brownmillerite dicalcium aluminate, Ca-site La
functional: r2SCAN with HSE06 band edges
remark: further charges may be stable
unpaired electrons (charge +1): 0.00
unpaired electrons (charge 0): 1

HfNa₂Si₂O₇ [P1̄], Hf-site Nb
functional: r2SCAN with HSE06 band edges
unpaired electrons (charge +1): 0.00
unpaired electrons (charge 0): 1
unpaired electrons (charge -1): 2

Ba₄Sb₆O₁₉ [I23], Sb-site W
functional: r2SCAN with HSE06 band edges
remark: further charges may be stable
unpaired electrons (charge +1): 0.00
unpaired electrons (charge 0): 1

1T-platinum(IV) sulfide, missing Pt atom
functional: r2SCAN+rVV10 with HSE06 band edges
unpaired electrons (charge +2): 0.00
unpaired electrons (charge 0): 0.00
unpaired electrons (charge -1): 1
unpaired electrons (charge -2): 0.00

palladium(II) sulfate [C2/c], O-site N, site 8f at 0.17 0.06 0.79
functional: r2SCAN with HSE06 band edges
unpaired electrons (charge +1): 0.00
unpaired electrons (charge 0): 1
unpaired electrons (charge -1): 0.00

Ba₃NF₃ [P2₁/m], F-on-N antisite defect
functional: r2SCAN with HSE06 band edges
remark: further charges may be stable
unpaired electrons (charge +2): 0.00
unpaired electrons (charge +1): 1

Mg₂GeS₄ [Pnma], Ge-on-Mg antisite defect, site 4a at 0 0 0
functional: r2SCAN with HSE06 band edges
remark: further charges may be stable
unpaired electrons (charge +2): 0.00
unpaired electrons (charge +1): 1
unpaired electrons (charge 0): 0.00

thorium oxyselenide [P4/nmm], Se-on-O antisite defect
functional: r2SCAN with HSE06 band edges
unpaired electrons (charge +1): 1
unpaired electrons (charge 0): 0.00

ZnZrNb2O8 [P2], interstitial H
functional: r2SCAN with HSE06 band edges
unpaired electrons (charge +1): 0.00
unpaired electrons (charge 0): 1
unpaired electrons (charge -1): 0.00

TlCuThSe3 [Cmcm], Pb on Tl's site
functional: r2SCAN+rVV10 with HSE06 band edges
unpaired electrons (charge +1): 0.00
unpaired electrons (charge 0): 1
unpaired electrons (charge -1): 0.00

MgCu₂SiTe₃S [Cm], Si-site P
functional: r2SCAN+rVV10 with HSE06 band edges
unpaired electrons (charge +1): 0.00
unpaired electrons (charge 0): 1
unpaired electrons (charge -1): 0.00

Hg₂CuBS₄ [I4̄], Cu-on-Hg antisite defect, site 2b at 0 0 0.5
functional: r2SCAN with HSE06 band edges
remark: further charges may be stable
unpaired electrons (charge 0): 1
unpaired electrons (charge -1): 0.00

rubidium lanthanum tungstate [C2/m], W-on-La antisite defect
functional: r2SCAN with HSE06 band edges
unpaired electrons (charge +3): 0.00
unpaired electrons (charge +2): 1
unpaired electrons (charge +1): 2
unpaired electrons (charge 0): 3
unpaired electrons (charge -2): 3
unpaired electrons (charge -3): 2

Ca4Ta2O9 [P21/c], Ta on Ca's site, site 2d at 0.5 0 0.5
functional: r2SCAN with HSE06 band edges
remark: further charges may be stable
unpaired electrons (charge +3): 0.00
unpaired electrons (charge +2): 1
unpaired electrons (charge +1): 2
unpaired electrons (charge 0): 3

wolframite-type indium vanadate, O-site N, site 4g at 0.25 0.12 0.61
functional: r2SCAN with HSE06 band edges
unpaired electrons (charge +3): 0.00
unpaired electrons (charge +2): 1
unpaired electrons (charge +1): 0.00
unpaired electrons (charge -1): 0.00

rhombohedral antimony triiodide, Sb-site Al
functional: r2SCAN+rVV10 with HSE06 band edges
remark: further charges may be stable
unpaired electrons (charge 0): 0.00
unpaired electrons (charge -1): 1
unpaired electrons (charge -2): 0.00

InAsS₃ [Pnma], S-site F, site 4c at 0.0 0.25 0.88
functional: r2SCAN+rVV10 with HSE06 band edges
remark: further charges may be stable
unpaired electrons (charge +1): 0.00
unpaired electrons (charge 0): 1

Zn₂CuCa₂P₃ [P6₃/mmc], missing P atom, site 4f at 1/3 2/3 0.07
functional: r2SCAN with HSE06 band edges
unpaired electrons (charge +1): 0.00
unpaired electrons (charge 0): 1
unpaired electrons (charge -1): 0.00

Mg4Nb2O9 [P-3c1], Ti on Nb's site
functional: r2SCAN with HSE06 band edges
remark: further charges may be stable
unpaired electrons (charge +2): 1
unpaired electrons (charge 0): 1
unpaired electrons (charge -1): 0.00

ZnHg₂S₃ [Cmc2₁], Zn-site Ni
functional: r2SCAN with HSE06 band edges
remark: further charges may be stable
unpaired electrons (charge +1): 3
unpaired electrons (charge 0): 2

ZrPdBi₂O₆ [C2], Zr-on-Pd antisite defect
functional: r2SCAN with HSE06 band edges
remark: further charges may be stable
unpaired electrons (charge +2): 0.00
unpaired electrons (charge +1): 1

ordered MgTe₀.₅Se₀.₅ [Cm], Mg-site Li, site 2a at 0.75 0 0.21
functional: r2SCAN+rVV10 with HSE06 band edges
remark: further charges may be stable
unpaired electrons (charge 0): 1
unpaired electrons (charge -1): 0.00

Na₂Sb₄O₇ [C2/c], O-site N, site 8f at 0.21 0.32 0.04
functional: r2SCAN with HSE06 band edges
remark: further charges may be stable
unpaired electrons (charge +2): 1
unpaired electrons (charge +1): 0.00
unpaired electrons (charge 0): 1
unpaired electrons (charge -1): 0.00

GeAsSe [Pnna], P on Se's site
functional: r2SCAN+rVV10 with HSE06 band edges
unpaired electrons (charge +1): 0.00
unpaired electrons (charge 0): 1
unpaired electrons (charge -1): 0.00